Ti2NbTa2C5 (space group R3m), -1.5% biaxial strain in the (0001) plane by PBE -> mean density of states in a window of roughly ±0.2 eV centred on EF 0.297 states/eV per atom, E_strain 9.432 meV/atom, mean biaxial stress (tension positive) -9.395 GPa
B1 Li6 Si2 (space group #189), same cell size and shape as Ti₆BSi₂ by PBE -> mean density of states in a window of roughly ±0.2 eV centred on EF 0.464 states/eV per atom
AgAl (space group P-6m2), +0.8% uniaxial strain along [0001] by PBEsol -> mean density of states in a window of roughly ±0.2 eV centred on EF 0.260 states/eV per atom, average Fermi velocity 9.828 10⁵ m/s, uniaxial stress (tension positive) 1.137 GPa
NiCuAl3 (space group P3m1), +1.2% shear strain between [1-100] and [0001] by PBEsol -> mean density of states in a window of roughly ±0.2 eV centred on EF 0.199 states/eV per atom, E_strain 0.530 meV/atom, shear stress component 1.029 GPa